Calculated properties

According to EAM (force field), hexagonal Pt2AuCu (P6_3/mmc, hexagonal) has a lowest optical phonon at the zone centre (negative if imaginary) of 24.94 cm⁻¹.
At the r2SCAN meta-GGA level, the neutral V_Pt defect (next to 3 Co, 1 Ni and 8 Pt) in orthorhombic Co2Pt6Ni (Fmmm, orthorhombic) (supercell of 27 atoms) shows a mean outward shift of the defect site's first shell of neighbours of -0.043 Å and a largest shift of a host atom of 0.069 Å.
At the r2SCAN meta-GGA level, the neutral B_i defect in trigonal Mg3Y3RhPd2 (P31m, trigonal) (supercell of 27 atoms) shows a density of states within about 0.4 eV of the Fermi level of 0.645 states/eV per atom.
According to HSE06+D3, a 2D sheet of monoclinic Bi2STeI2 (Pm, monoclinic) (layer count 3) (remark: doubtful) has an ionization potential of 6.59 eV.
According to HSE06 hybrid DFT, rhombohedral Cd5Zn2S6Se (R3m, rhombohedral) has a calculated widest gap near the Fermi level of 2.154 eV and a calculated gap between filled and empty levels of 2.154 eV.
According to MS-B86bl, tetragonal ordered Hf1.5Zr0.5Mn (P4/mmm, tetragonal) has a density of states within about 0.4 eV of the Fermi level of 1.173 states/eV per atom.
At the PET-MAD-S 1.6+D3(BJ) (machine-learned potential) level, the P_Se defect (site 4 of 4) in orthorhombic ZrSnSe4 (Cmc2_1, orthorhombic) (substituted fraction x = 1/24) shows a substitution energy of 1.12 eV.
According to HSE06 hybrid DFT, orthorhombic Nb6Mo5Al (Immm, orthorhombic) has a calculated band gap of 0.00 eV.
At the r²SCAN+rVV10 level, the neutral F_i defect in orthorhombic FrTl2F7 (Cmmm, orthorhombic) (30-atom supercell, referenced to the pure elements) (remark: doubtful: it includes the strain energy of another functional's geometry) shows a defect formation energy of 0.53 eV.
At the HSE06 hybrid DFT level, Ni substituting for Cu in SrCu2O4 (I41/a) (1 in 8) shows a calculated widest gap near the Fermi level of 2.335 eV, a calculated gap between filled and empty levels of 2.335 eV, a net spin moment of the cell of 1 μB and a largest spin moment on one atom of 0.866 μB.
At the DFT-LDA level, the (100) surface of MoAl4 (I4/m) (16.4 Å film) shows a density of states within about 0.2 eV of the Fermi level of 0.576 states/eV per atom.
At the r2SCAN meta-GGA level, melilite-type Sr2CdGe2OS6 shows a bulk modulus of 45 GPa.
At the SG4 level, the (0 0 1) surface of orthorhombic InI2 (indium diiodide) (Pnna, orthorhombic) (5.5 Å thick) shows a calculated band gap of 2.34 eV.
At the HSE06 hybrid DFT level, the neutral V_Rb defect in trigonal Rb2NaRhBr6 (P-3m1, trigonal) (supercell of 30 atoms) (remark: doubtful: the k-mesh, or the interpolation on it, may be too coarse) shows a calculated widest gap near the Fermi level of 1.537 eV and a calculated gap between filled and empty levels of 0.255 eV.
According to r2SCAN meta-GGA, the (1 0 0) surface of orthorhombic YNiAl2 (Cmmm, orthorhombic) (4.2 Å thick) has a work function of 3.81 eV.
At the HSE06 hybrid DFT level, Ta substituting for Sc (14-fold site) in Sc3VRu4 (P4/mmm) (1 in 12) shows a density of states within about 0.4 eV of the Fermi level of 0.299 states/eV per atom.
According to EAM (force field), PtNi4Cu4 (I4/mmm) has an elastic constant C44 of 106.7 GPa, a Poisson's ratio (Hill average) of 0.315, a longitudinal speed of sound in a polycrystal of 4.887 km/s, a transverse speed of sound in a polycrystal of 2.541 km/s and an elastic Debye temperature of 376.3 K.
At the r2SCAN meta-GGA level, the Y_Ru defect in trigonal SrRu2O6 (P-31m, trigonal) (x_Y = 16.7%) shows a net spin moment of the cell of 1.002 μB and a largest spin moment on one atom of 1.785 μB.
At the MGGAC level, the Zn_Al defect in orthorhombic AgAlO2 (silver aluminate) (Pna2_1, orthorhombic) (substituted fraction x = 1/8) shows a net spin moment of the cell of 1.002 μB and a largest spin moment on one atom of 0.125 μB.
At the HSE06 hybrid DFT level, the (110) surface of NiTeO4 (Imma) (8.5 Å film) (remark: not the ground state) shows a net moment of 0.17 μB per atom.
At the r2SCAN meta-GGA level, the neutral Li_i defect in tetragonal UOSe (uranium oxyselenide) (P4/nmm, tetragonal) (supercell of 24 atoms) shows a density of states within about 0.4 eV of the Fermi level of 0.776 states/eV per atom, a spin polarisation near the Fermi level of 99.74 %, a net spin moment of the cell of 17 μB and a largest spin moment on one atom of 2.143 μB.
According to r2SCAN meta-GGA, the (1 0 0) surface of orthorhombic Y2Co2Zn (Immm, orthorhombic) (4.0 Å thick) has a mean distance to the nearest neighbour of 2.430 Å, a distance between the film's outermost nuclei of 2.660 Å and a shortest distance between two atoms of 2.213 Å.
According to r2SCAN meta-GGA, the Lu_Sc defect in rhombohedral Sc2ZnAl3 (R-3m, rhombohedral) (substituted fraction x = 1/8) has a lattice constant a of 5.356 Å, a lattice constant c of 12.83 Å, a mean distance from the doped site to its 16 nearest neighbours of 3.165 Å and a change in volume per atom of 0.830 %.
At the GGA-PBEsol level, the neutral Ti_Ta defect in hexagonal Ti2Ta3Ge3 (P6_3/mcm, hexagonal) (32-atom supercell, referenced to the pure elements) (remark: doubtful: the cells may differ in a second way, such as a distortion that only some of them made, so their differences needn't come from the stated change) shows a defect formation energy of -0.82 eV.